- Sr₆Zn₂O in P2₁/c: r²SCAN+rVV10 largest local moment 0.23 μ_B, magnetic polarization J 0.00 T, abs((N_↑ − N_↓)/(N_↑ + N_↓)) at EF 0.00 %, energy gain of the FM state over the most stable alternative spin configuration -38 meV per magnetic atom
- LiSi₂N₃ in Cmc2₁, (010)-oriented surface: DFT-r2SCAN surface energy γ 2.12 J m-2
- ordered Sc₀.₂₅Al₀.₇₅N in Cm, (101̄)-oriented surface: DFT-r2SCAN (remark: from the mean of two faces 1.8 eV apart) EA (semi-local DFT) 1.18 eV, ionization potential (semilocal DFT) 5.46 eV
- FeCo₂B in Pnma, dilute Ge solute: DFT-r2SCAN ΔH_sol(Ge) 0.97 eV, enthalpy of solution of Ge at saturation 1.34 eV, change in crystal volume on incorporating a single germanium impurity 1.8 Å³
- Y₃AlSe₆ in Cmc2₁: DFT-r2SCAN net magnetic moment μ 0.00 μ_B/atom
- Hf₃TaAl₂C₂ in P3m1: r²SCAN+rVV10 formation energy -0.74 eV atom⁻¹
- Ba₄Nb₂O₉ in P6₃/m: derived from HSE06, and from the study of self-trapping (r²SCAN, with the carrier's self-interaction removed), with any spin-orbit correction theoretical band gap (including any spin-orbit correction) minus the self-trapped electron level depth 3.34 eV
- sulvanite Cu₃NbTe₄ in P4̄3m: DFT-r2SCAN volume per atom 26.5 A^3/atom